Calculated properties

We ran optB86b-vdW on 2H-WSe2 (P6_3/mmc, no. 194) and found that its lowest ω_opt(Γ) (< 0 if imaginary) is 22.02 1/cm.

We ran rigid-ion Morse (force field) on rutile TiO2 (P42/mnm) and found that its lowest ω_opt(Γ) (< 0 if imaginary) is 225.0 1/cm.

When β-Sn3N4 is calculated with MACE-MPA-0 (machine-learned potential), the lowest ω_opt(Γ) (< 0 if imaginary) is -47.01 1/cm.

When the gallium antimonide GaSb (I-4m2, no. 119) is calculated with GGA-PBEsol, the lowest ω_opt(Γ) (< 0 if imaginary) is 53.24 1/cm.